formula  symmetry  case  method  remark  result
gaseous Hf(EtCp)(NMe2)2  -  name: bis(dimethylamido)(ethylcyclopentadienyl)hafnium  binary-encounter-Bethe (BEB) theory on G0W0 levels//ωB97X-D3(BJ)  not checked against measurements  Maxwell-averaged electron ionisation rate coefficient ⟨σv⟩ at Te = 2 eV 3.5e-15 m³/s; Maxwell-averaged electron ionisation rate coefficient ⟨σv⟩ at Te = 3 eV 1.6e-14 m³/s; Maxwell-averaged electron ionisation rate coefficient ⟨σv⟩ at Te = 5 eV 7.7e-14 m³/s; Maxwell-averaged electron ionisation rate coefficient ⟨σv⟩ at Te = 10 eV 3.3e-13 m³/s
H-covered Ge(110)  -  neutral Te atom on Ge's site, 1.36 nm² surface cell  HSE06-D3(BJ)//r²SCAN+rVV10  r2SCAN+rVV10 missed its lab check; includes a rearrangement of the surface  segregation energy, 6th atomic layer → 2nd atomic layer (negative = favourable) -1.06 eV
F-covered α-cristobalite SiO2(101) (F coverage = 4.9 nm⁻²)  -  N atom (bonded to 2 C and Hf; one of 3 alike) of intact adsorbed Hf(NEtMe)4, adsorbed at an areal density of 0.61/nm²  r²SCAN+rVV10  -  shortest N–C bond length 1.45 angstrom; longest N–C bond 1.46 angstrom; r(N-Hf) 2.03 angstrom; height h above the top non-H atom of the adsorbate-free slab 2.7 angstrom
hydroxylated (0001) surface of wurtzite ZnO with 5.6 bridging OH groups per nm²  -  surface Zn atom (bonded to 4 O; 1.3 Å below the adsorbate-free surface's top heavy atom; one of 3 alike) beside reacted AlMe3 (split into C2H6Al (on O) and CH3 (on Zn)), adsorbed at an areal density of 0.92/nm²  r²SCAN on r²SCAN+rVV10 geometries  the slab has an unscreened polarization field; other products may be lower  ground-state Bader charge of Zn 1.29 e; Bader atomic charge q(Zn) in the core-hole final state, hole charge counted 1.88 e; range of initial-state Zn 2p3/2 core-level shifts among like atoms (max − min) 0.45 eV
rutile SnO2  P42/mnm  Hg on Sn's site, charge +1, spin 1/2, about C2h symmetry, nucleus: O with 1 Hg at 2.05 Å and 2 Sn at 2.09 to 2.13 Å, 2.65 Å from the atom with the most spin, mean of 2 alike  DD-PBE0 on HSE06 geometries  -  ¹⁷O isotropic hyperfine coupling constant -7.41 MHz; anisotropic part b of the ¹⁷O hyperfine interaction (A∥ = a_iso + 2b) -8.00 MHz; Voronoi spin population of the atom 0.044 electrons
HfO2  Pca21  Ti on Hf's site next to interstitial O, charge -1, spin 1/2, about C1 symmetry, nucleus: Ti with 7 O at 1.86 to 2.44 Å, part of the defect, 2.96 Å from the atom with the most spin  HSE  transition-metal guests' couplings missed their lab check; this charge is never the stable one; the electron may be partly the host's own  isotropic part of the ⁴⁷Ti hyperfine tensor 2.02 MHz; dipolar hyperfine constant T for ⁴⁷Ti (A∥ = a_iso + 2T) 0.17 MHz
wurtzite AlN with C and O substituting for 4.17% and 4.17% of the anions, respectively  -  Al48C2N44O2 cell relaxed to zero stress, P reversal in 48 f.u., lowest-energy path obtained with no constraints imposed  HSE06 on r²SCAN+rVV10 geometries  not checked against measurements  ferroelectric switching barrier 82.0 meV per formula unit
Ti(OiPr)4 adsorbed on bare β-Si3N4(0001)  -  molecularly adsorbed at 0.67 per nm²  r²SCAN+rVV10  not checked against measurements; the surface is metastable, as it has a lower form  adsorption energy, defined as E(adsorbate/surface) − E(surface) − E(free adsorbate) -6.26 eV